First-principles data

With MS2, we obtain for YTaGe (space group I4/mmm) a density of states within about 0.2 eV of the Fermi level of 0.998 states/eV per atom.

With HSE06, we obtain for monoclinic Mn2Au4Zn3 (space group C2/m, monoclinic) a density of states within about 0.2 eV of the Fermi level of 0.264 states/eV per atom, a spin polarisation near the Fermi level of -12.96 % and a largest spin moment on one atom of 4.511 μB.